Calculated properties

monoclinic CaGeTe2 (Pm), carriers: holes, per-atom: 0.05; DFT-PBEsol; superconducting temperature with 0.05 holes per atom: 4.3 K; superconducting temperature by anisotropic theory with 0.05 holes per atom: 4.5 K; electron-phonon coupling λ with 0.05 holes per atom: 1.22; logarithmic mean energy of the phonons that couple with 0.05 holes per atom: 3.9 meV